First-principles data

Crystal, Space group, Theory, Remark, Mean electron effective mass [electron masses]
ThCaCs2Se4, No. 10, TASK, -, 0.98
InAgCuTlCl6, No. 146, r2SCAN meta-GGA, -, 0.56
Li3PSe4, I-42m, HSE06 hybrid DFT, -, 0.98
HfZnO3, No. 148, SCAN+rVV10, doubtful: the cell isn't fully relaxed, 0.40
LiBeP, F-43m, TASK, -, 0.29
InLiSe2, No. 141, r2SCAN meta-GGA, -, 0.45
AlGaAg2O4, No. 51, DFT (PBEsol), -, 0.40
Fr2CaCl4, I4/mmm, LDA+SOC, -, 0.36
Na2PH, I4mm, mTASK, -, 0.56
BiGaSe, No. 11, r2SCAN+rVV10, doubtful, 0.27
Sr2Ti2SnO8, C2/m, DFT (PBEsol), doubtful, 2.30
NiScLiGe, No. 216, DFT (PBEsol), doubtful, 0.83
YLuNb2O8, Cm, r2SCAN+D3(BJ)-ATM, -, 1.22
InCsS2, No. 140, TASK, -, 0.45
LuYCs2S4, No. 164, r2SCAN+D3(BJ)-ATM, -, 0.49
GaCd2LiSe4, No. 82, r2SCAN meta-GGA, -, 0.16